formula & space group & case & theory & net magnetic moment [μB per atom] \\
\hline
Fe2Co3Ge & P-3m1 & - & LDA & 1.56 \\
rhombohedral Mn$_2$Se$_3$ & R$\bar{3}$ & - & MGGAC & 0.00 \\
trigonal Zr$_2$TiVS$_8$ & P$\bar{3}$m1 & external pressure of 2 GPa & LDA (VWN)+U & 0.09 \\
tetragonal IrMn & P4/mmm & [110], [001] shear strain component = +2.4% & BLYP+SOC & 0.00 \\
Zn2Gd & Fd-3m & +2% uniaxial strain along [110] & LDA & 0.00 \\
orthorhombic MnCoSi & Pnma & under biaxial strain of +2% in the (001) plane & PBEsol & 1.12 \\
tetragonal Ir$_3$Co & I4/mmm & +2% [001] uniaxial strain & PBEsol+SOC & 0.26 \\
B1 UAs & - & - & mTASK & 1.40 \\
orthorhombic MnAl$_2$Ge & Cmcm & ferromagnetic (100) planes stacked antiferromagnetically & LDA & 0.00 \\
trigonal Ti$_2$TaV$_3$C$_4$ & P$\bar{3}$m1 & - & optB88-vdW+SOC & 0.18 \\
NpRh2Ge2 & I4/mmm & +4.5% uniaxial strain along [001] & HSE06 & 0.85 \\
tetragonal CrAlF$_6$ & P4/mmm & uud state & PBEsol & 0.12 \\